- SiO2(101) surface (α-cristobalite) bearing 4.9 OH/nm² as single silanols, reaction O-MoCl4* + Si2H6 → O-MoHCl3* + SiH2(SiH3)Cl (ligand swap with a co-reactant; following O-H* + MoCl5 → O-MoCl4* + HCl; the grafted Mo is bonded to one O of the surface), 1.63 nm² slab cell: transition-state theory on RPBE//r²SCAN+rVV10 (remark: not checked against measurements) log10 of the rate of crossing the barrier in s⁻¹ (from the gas at 1 Torr, per free site, 100 °C) -13.8, log10 of the rate of crossing the barrier in s⁻¹ (from the gas at 1 Torr, per free site, 200 °C) -10.6, log10 of the rate of crossing the barrier in s⁻¹ (from the gas at 1 Torr, per free site, 300 °C) -8.5, log10 of the rate of crossing the barrier in s⁻¹ (from the gas at 1 Torr, per free site, 400 °C) -7.0
- Si(111), with one H on each top Si atom, etch step H2O2(g) → H2O (near the surface, with no covalent bond to it) + O (on its neighbour Si and the site's own Si), with the surface's Si-Si (the named bond) parted (the first reaction of H2O2 near the Si-Si back bond of (*Si)2SiF2; once the site has reacted with 1 HF), 1.15 nm² cell: transition-state theory on rev-vdW-DF2//r²SCAN+rVV10 (remark: r2SCAN+rVV10 missed its lab check on barriers; another bond may react more easily) log10 of the rate of crossing the barrier in s⁻¹ (from the gas at 1 Torr, per free site, 25 °C) 1.2, log10 of the rate of crossing the barrier in s⁻¹ (from the gas at 1 Torr, per free site, 250 °C) 1.3, log10 of the rate of crossing the barrier in s⁻¹ (from the gas at 1 Torr, per free site, 600 °C) 1.6, log10 of the rate constant of crossing the barrier in s⁻¹ (from the adsorbed state, 25 °C) 7.6, log10 of the rate constant of crossing the barrier in s⁻¹ (from the adsorbed state, 250 °C) 9.3, log10 of the rate constant of crossing the barrier in s⁻¹ (from the adsorbed state, 600 °C) 10.2